compound	symmetry	theory	volume [Å³/atom]
trigonal Hf<sub>2</sub>Pd<sub>3</sub>In	#164	r2SCAN meta-GGA	18
orthorhombic HfTaW<sub>2</sub>Si<sub>2</sub>	#42	PET-OMAD-S (machine-learned potential)	15